Calculated properties

Task: estimate the r²SCAN+SOC result for aluminum-site cadmium in Zr2InAl (space group P4/mmm) (1 in every 8 substituted).
Answer: density of states within about 0.4 eV of the Fermi energy 0.634 states/eV per atom